Computed values

We ran PBEsol on a neutral Ge vacancy defect (next to 2 Ge) in orthorhombic La3PdGe3 in Imm2, orthorhombic (35-atom cell) and found that its DOS within ~0.4 eV of EF is 0.813 states/eV per atom. We ran MS-B86bl on La substituting for Ti (site 2 of 2) in D024 TiPt3 in P63/mmc (1 in 8) and found that its DOS within ~0.4 eV of EF is 0.458 states/eV per atom. We ran PBEsol on a neutral In-on-Rh antisite in tetragonal IrRhIn2 in P4/mmm, tetragonal (32-atom cell) and found that its DOS within ~0.4 eV of EF is 0.491 states/eV per atom. When Si substituting for Pd in A15 V3Pd in Pm-3n (12.5% Si) is calculated with r2SCAN, the DOS within ~0.4 eV of EF is 1.089 states/eV per atom. We ran LDA on YbCu2 in P63/mmc and found that its DOS within ~0.4 eV of EF is 0.482 states/eV per atom. When a neutral Xe interstitial in SrPdGe3 in I4mm (25-atom cell) is calculated with HSE06, the DOS within ~0.4 eV of EF is 0.251 states/eV per atom. When W substituting for Pu in PuH2 in Fm-3m (1 in 8) is calculated with HSE12 (remark: not the ground state), the DOS within ~0.4 eV of EF is 0.184 states/eV per atom, the spin polarization around the Fermi energy is 4.15 %, the cell spin magnetic moment is 38.54 Bohr magnetons and the maximum spin magnetic moment on a single atom is 4.434 Bohr magnetons. When monoclinic Y8P3S4 in C2/m, monoclinic is calculated with r2SCAN+SOC, the DOS within ~0.4 eV of EF is 0.351 states/eV per atom. When a neutral Ni-on-Al antisite (next to 9 Al and 3 Ni) in NiCuAl2 in Cm (36-atom cell) is calculated with r2SCAN, the DOS within ~0.4 eV of EF is 0.531 states/eV per atom. When a neutral Ru vacancy defect in cubic ScNbRuRh in F-43m, cubic (32-atom cell) is calculated with r2SCAN, the DOS within ~0.4 eV of EF is 0.757 states/eV per atom. We ran HISS on a neutral N vacancy defect in rhombohedral Zr3TaC2N2 in R-3m, rhombohedral (32-atom cell) and found that its DOS within ~0.4 eV of EF is 0.234 states/eV per atom. We ran PBEsol on orthorhombic IrCuAl2 in Cmme, orthorhombic and found that its DOS within ~0.4 eV of EF is 0.089 states/eV per atom.